DFT results

Task: estimate the MACE-MPA-0 (machine-learned potential) result for AuSi2P3 (Imm2, #44).
Answer: shear modulus (Hill average) 27.74 GPa, Young's modulus (Hill average) 75.37 GPa, Poisson's ratio (Hill average) 0.358, longitudinal speed of sound in a polycrystal 5.041 km/s, transverse speed of sound in a polycrystal 2.368 km/s and elastic Debye temperature 295.6 K

Task: estimate the DFT-PBEsol result for TaRuZnNi (Pmmm).
Answer: Poisson's ratio (Hill average) 0.349, longitudinal speed of sound in a polycrystal 5.120 km/s, transverse speed of sound in a polycrystal 2.468 km/s and elastic Debye temperature 346.5 K

Q: What does MGGAC give for ZrTi2AgN (P4/mmm) (+2% uniaxial strain along [110])?
A: The calculated band gap is 0.00 eV.

Task: estimate the DFT-HSE06 result for Nb2V3Fe (R-3m, #166) ((0001) in-plane biaxial strain of +3%) (remark: doubtful: the k-mesh, or the interpolation on it, may be too coarse).
Answer: density of states within about 0.2 eV of the Fermi level 0.468 states/eV per atom

Task: estimate the rVV10 result for Ba2TlNbO6 (I4/m, #87).
Answer: volume 15.6 Å³/atom

Q: What does HSE12 give for MoC (molybdenum monocarbide) (Cmcm, #63) (external pressure of 4 GPa)?
A: The calculated band gap is 0.00 eV.
In experiments on MoC (NaCl type, Fm-3m) at ambient pressure, the band gap is 0 eV (a metal, no gap).

Q: What does DFT-r2SCAN give for MgZn2SbAs (C2/m)?
A: The density of states within about 0.4 eV of the Fermi level is 0.078 states/eV per atom.

Q: What does DFT (LDA) give for SrTaO3 (Imma, #74)?
A: The formation energy is -3.51 eV/atom.

Q: What does DFT-HSE06 give for hexagonal InGaO3 (P63/mmc) (-1.5% uniaxial strain along [11-20])?
A: The calculated band gap is 3.31 eV.
Measurements on unstrained InGaO3 (β-Ga2O3 type, C2/m) find a band gap of 3.3 eV (approximate).

Task: estimate the DFT-HSE06 result for chalcopyrite zinc silicon nitride.
Answer: calculated band gap 4.58 eV

Task: estimate the PET-OMat-S (machine-learned potential) result for MgCdSeS (Pmm2, #25).
Answer: formation energy -0.88 eV/atom

Task: estimate the PBEsol+DMFT result for Fe5Ni (P4/mmm, #123) (ε_[001] = -3%, uniaxial) (remark: not the ground state).
Answer: largest lasting moment of a d shell in the paramagnet 1.899 μB, largest instantaneous moment of a d shell 2.430 μB and mass enhancement of the quasiparticles 4.076

Task: estimate the evGW@r²SCAN result for B3N2As (C222) (on the lattice of B3N2P).
Answer: calculated band gap 1.83 eV

Task: estimate the DFT-PBEsol result for Y2GeMoO8 (I-4, #82).
Answer: volume 11.8 Å³/atom

Task: estimate the DFT-PBEsol result for Pd2Pt2Al (C2/m, #12) (lattice parameters set to Ni2Pt2Al values).
Answer: lowest optical phonon at the zone centre (negative if imaginary) 129.7 cm⁻¹

Task: estimate the DFT-PBEsol result for BaSbO3 (R3, #146) (lattice parameters set to BaBiO3 values).
Answer: lowest optical phonon at the zone centre (negative if imaginary) -85.02 cm⁻¹

Q: What does DFT-PBEsol give for A15 Cr3Pt (external pressure of 3 GPa)?
A: The lowest optical phonon at the zone centre (negative if imaginary) is 88.23 cm⁻¹.

Q: What does DFT-PBEsol give for HfNb5 (Cmmm, #65)?
A: The volume is 18.1 Å³/atom.

Q: What does DFT-PBEsol give for La2Sc2Ge2N (I4/mmm, #139)?
A: The formation energy is -1.24 eV/atom.

Task: estimate the DFT-r2SCAN result for Ga5N3As2 (R3m, #160) ((10-10) plane strained biaxially by +2%, remaining dimensions unchanged) (remark: without LO-TO splitting).
Answer: highest zone-center phonon frequency 617 cm-1

Q: What does optB88-vdW give for A15 V3Au (Pm-3n)?
A: The density of states within about 0.2 eV of the Fermi level is 1.780 states/eV per atom.

Q: What does DFT-HSE06 give for CaRuPtSi2 (I-4m2, #119) (remark: without LO-TO splitting)?
A: The highest zone-center phonon frequency is 435 cm-1.

Q: What does DFT-r2SCAN give for Ag2CuNbTe4 (P-42m, #111)?
A: The mean electron effective mass is 1.06 m_e.

Task: estimate the DFT-PBEsol result for Ba2SbCl (R-3m).
Answer: mean electron effective mass 0.39 m_e